First-principles data

Q: What does PBEsol+DMFT at 600 K give for RuGdO₃ (Cmcm) (double counting: following, bands: pbesol, kelvin: 600)?
A: The proportion of the DMFT states at the poorer bandgap edge belonging to one kind of magnetic ion is 0.00 %.

Task: estimate the DFT (r2SCAN) result for ordered Sn₀.₇Ge₀.₃ (C2/m).
Answer: V/N 31.4 Å³/atom